According to Vashishta (force field), wurtzite InP (P63mc) (-2.4% biaxial strain in the (11-20) plane) has a strain energy per atom of 9.844 meV/atom and a ⟨σ∥⟩ (tension positive) of -2.416 GPa. According to rSCAN, Ir2NiSi6 (P-3m1) has a formation energy per atom of -0.46 eV/atom. At the r²SCAN level, Co3CuN (#221) shows a net magnetic moment μ of 0.99 μ_B/atom. At the PBEsol level, Au5Tl (#65) shows a formation energy per atom of 0.06 eV/atom.